DFT results

compound; space group; functional; result
VTl2O3; No. 11; r2SCAN+U; volume 18.0 Å^3/atom
Ga3CuNb2; No. 63; r²SCAN; "calculated density 8.58 g/cm³; E_compound − E_competing phases -48 meV/atom; energy of cohesion 4.61 eV atom⁻¹; Fermi-level density of states 0.19 per eV per atom"